First-principles data

| crystal | space group | case | functional | result | measured |
|---|---|---|---|---|---|
| CuAlO₂ | P4/mmm, no. 123 | P = 12 GPa | PBE | density 5.129 g/cm³; mean distance to the nearest neighbour 1.934 Å; mean distance from the Al site to its 8 nearest neighbours 2.378 Å | CuAlO2 (rhombohedral, R-3m) at ambient pressure: density = 5.104 g/cm³ (X-ray) |
| NaSnSb | P6₃mc, no. 186 | - | PBEsol | density 4.704 g/cm³; mean distance to the nearest neighbour 3.011 Å; lattice constant a 4.318 Å; lattice constant c 11.52 Å; mean distance from the Sb site to its 3 nearest neighbours 2.889 Å | - |
| AlB2-type TaB₂ | - | - | r²SCAN | density 12.26 g/cm³; mean distance to the nearest neighbour 2.002 Å; lattice constant a 3.091 Å; lattice constant c 3.314 Å; mean distance from the Ta site to its 12 nearest neighbours 2.435 Å | density = 12.6 g/cm³ (AlB2 type, X-ray density), a = 3.1, c = 3.3 Å (hexagonal) |
| Be₃CuO₄ | Amm2, no. 38 | - | PBE | density 3.792 g/cm³; mean distance to the nearest neighbour 1.668 Å; lattice constant a 2.753 Å; lattice constant b 6.713 Å; lattice constant c 7.325 Å; mean distance from the Cu site to its 4 nearest neighbours 1.930 Å | - |
| YScAuGa | P4̄3m, no. 215 | under biaxial strain of +1.6% in the (001) plane | PBEsol | density 8.050 g/cm³; mean distance to the nearest neighbour 2.962 Å; shortest distance from Au to its first shell of neighbours 2.949 Å; longest distance from Au to its first shell of neighbours 3.037 Å; strain normal to the (001) plane -2.355 % | - |
| Cd₃Sb₂ | Pn3̄m, no. 224 | - | r²SCAN | density 6.236 g/cm³; mean distance to the nearest neighbour 2.928 Å; lattice constant a 6.763 Å; mean distance from the Cd site to its 4 nearest neighbours 2.928 Å | Cd3Sb2 (monoclinic): density = 7.07 g/cm³ |
| Sc₂BiAlO₆ | R3, no. 146 | - | PBE | density 5.724 g/cm³; mean distance to the nearest neighbour 2.021 Å; lattice constant a 5.394 Å; lattice constant c 14.57 Å; mean distance from the Bi site to its 6 nearest neighbours 2.439 Å | - |
| TiNbN₂ | P2/m, no. 10 | - | LDA | density 7.196 g/cm³; mean distance to the nearest neighbour 2.108 Å; lattice constant a 5.263 Å; lattice constant b 3.007 Å; lattice constant c 7.384 Å; β of the conventional cell 90.50 ° | - |
| K₃As | P6₃/mmc, no. 194 | - | PBEsol | density 2.183 g/cm³; mean distance to the nearest neighbour 3.342 Å; lattice constant a 5.755 Å; lattice constant c 10.19 Å; mean distance from the As site to its 11 nearest neighbours 3.562 Å | density = 2.14 g/cm³, a = 5.794, c = 10.242 Å (hexagonal) |
| IrCu₄Al₇ | Pmmm, no. 47 | - | PBE | density 5.424 g/cm³; mean distance to the nearest neighbour 2.533 Å; lattice constant a 4.230 Å; lattice constant b 5.089 Å; lattice constant c 9.034 Å; mean distance from the Ir site to its 10 nearest neighbours 2.595 Å | - |
| Ir15Al4 | P4/mmm | - | PBEsol | density 18.14 g/cm³; mean distance to the nearest neighbour 2.661 Å; lattice constant a 3.816 Å; lattice constant c 18.81 Å; mean distance from the Ir site to its first shell of neighbours 2.690 Å | - |
| AgAuGa₂O₄ | P6̄m2, no. 187 | - | PBEsol | density 8.836 g/cm³; mean distance to the nearest neighbour 2.017 Å; lattice constant a 2.992 Å; lattice constant c 12.32 Å; mean distance from the Ga site to its 6 nearest neighbours 1.997 Å | - |